DFT results

the second intermediate in the aqueous oxidation of the Si-Ge bond of Si(GeH3)(OH)F-GeH3 (a cluster model of SiGe) by HO2⁻, 3 further explicit waters, etchant at 1 mol/L, multistep oxidation; at this point: with the bond broken and a new group on the center by ωB97M-V/SMD//B3LYP-D4 => central Si atomic charge (IAO) 1.61 e, IAO atomic charge on the departing Ge atom -0.35 e
second intermediate in the aqueous cleavage of the Si-Si bond of SiH3-SiH3 (a cluster model of silicon) by OH⁻, 2 further explicit waters, etchant at 1 mol/L, associative path; at this point: with the bond broken and a new group on the center by ωB97M-V/SMD//B3LYP-D4 => central Si atomic charge (IAO) 1.02 e, IAO atomic charge on the departing Si atom -0.27 e, WBI(Si–O, new bond) 0.75